Computed values

Calculations on *AlFI → *AlF + *I on NiAl(100) (Al-terminated) with rev-vdW-DF2 (remark: this method missed its lab check; the saddle is mainly another motion than the bond's breaking) yield a barrier height from the adsorbed reactant to the transition state of 0.02 eV.
With optB88-vdW//rev-vdW-DF2, we obtain for the reaction NiCp2* → Ni(cyclo[CCHCHCHCH])(Cp)* + H* on Ni/Si-terminated NiSi(010) (axes b < a < c) (remark: the same calculation in rev-vdW-DF2 missed its lab check) a barrier height from the adsorbed reactant to the transition state of 0.87 eV and a transition-state energy relative to the gas-phase reactant of -1.20 eV.